Compound	Symmetry	System	expt.	Functional	Result
AlBNAs	R3m	-	-	GGA-PBEsol	G_Hill 103.2 GPa; Young's modulus E in the Hill approximation 252.8 GPa; C11 338.0 GPa; C12 72.66 GPa; C13 51.36 GPa
RuSiW	F-43m	-	-	PET-OMat-S (machine-learned potential)	G_Hill 71.32 GPa; Young's modulus E in the Hill approximation 194.5 GPa; C11 299.7 GPa; C12 205.7 GPa; C44 94.35 GPa; Hill-averaged Poisson ratio 0.363
diamond cubic silicon	Fd-3m	-	shear modulus 66.6 GPa (isotropic aggregate from single-crystal elastic constants), Young's modulus 169 GPa (diamond, 298 K, in the (111) plane), C11 166 GPa (diamond, single crystal, pure), C12 63.94 GPa (diamond, single crystal), C44 79.6 GPa (diamond, single crystal, pure), Poisson's ratio 0.23 (polycrystal)	PET-OMAD-S (machine-learned potential)	G_Hill 50.73 GPa; Young's modulus E in the Hill approximation 127.6 GPa; C11 137.4 GPa; C12 63.01 GPa; C44 62.43 GPa; Hill-averaged Poisson ratio 0.258
AgCuTi	P3m1	-	-	PET-OMat-S (machine-learned potential)	G_Hill 32.34 GPa; Young's modulus E in the Hill approximation 87.94 GPa; C11 151.8 GPa; C12 88.44 GPa; C13 67.07 GPa; C33 190.7 GPa
IrRu	P4/mmm	-	-	PET-OMAD-S (machine-learned potential)	G_Hill 255.1 GPa; Young's modulus E in the Hill approximation 613.8 GPa; C11 706.2 GPa; C12 131.7 GPa; C13 200.2 GPa; C33 625.4 GPa
wurtzite ZnO	P63mc	at 4 GPa	ZnO (P63mc) at ambient pressure: shear modulus 44.2 GPa, C12 121.1 GPa (single crystal); ZnO (wurtzite, P63mc) at ambient pressure: Young's modulus 124 GPa (Voigt average from measured single-crystal stiffnesses), C13 106.1 GPa (298 K); ZnO (zincite, P63mc) at ambient pressure: C11 209.7 GPa (single crystal, 298 K), C33 218 GPa (single crystal, 298 K)	PET-OMAD-S (machine-learned potential)	G_Hill 35.14 GPa; Young's modulus E in the Hill approximation 98.24 GPa; C11 208.9 GPa; C12 142.4 GPa; C13 126.6 GPa; C33 231.3 GPa
Al2AsP	R3m	-	-	PET-OMAD-S (machine-learned potential)	G_Hill 38.62 GPa; Young's modulus E in the Hill approximation 98.93 GPa; C11 135.1 GPa; C12 50.48 GPa; C13 40.78 GPa; C33 143.1 GPa
C2HfSi	P-4m2	-	-	GGA-PBEsol	G_Hill 37.85 GPa; Young's modulus E in the Hill approximation 106.0 GPa; C11 322.9 GPa; C12 65.22 GPa; C13 131.1 GPa; C33 282.6 GPa